Crystal, Space group, System, Functional, Remark, Energy of formation [eV/atom], measured
hafnium mononitride, P6_3/mmc, -, LAK, -, -1.80, "HfN (B1, Fm-3m): formation enthalpy = -88.2 kcal/mol (298 K)"
Al4N3P, Amm2, -, PET-OMat-S (machine-learned potential), -, -0.95, -
Al2PN, P-4m2, -, MACE-MPA-0 (machine-learned potential), -, -0.84, -
Sr2TiSnO6, P4/mmm, -, SCAN, doubtful: it includes the strain energy of another functional's geometry, -3.01, -
K2YAgBr6, Fm-3m, -, PW91, doubtful: it includes the strain energy of another functional's geometry, -1.63, -
ordered ZrSe0.5Te1.5, P-3m1, "P-3m1 site ordering, fraction of unlike pairs = 5%", PBE+D3(BJ), -, -0.88, -
TiW3Al2C2, P-3m1, "P-3m1 site ordering, fraction of unlike pairs = 0%", MACE-MPA-0 (machine-learned potential), -, -0.22, -
Al3Sn, I4/mmm, -, r2SCAN, doubtful: it includes the strain energy of another functional's geometry, 0.24, -
Pb2HfSnO6, P4/mmm, -, PBEsol, doubtful: it includes the strain energy of another functional's geometry, -2.07, -
Ta2SiGe, Pmmm, -, LAK, -, -0.05, -
Ti2VWMn4, R-3m, -, revPBE, doubtful: it includes the strain energy of another functional's geometry, -0.19, -
Cu6PbGa, Pmm2, -, PBE, doubtful: it includes the strain energy of another functional's geometry, 0.08, -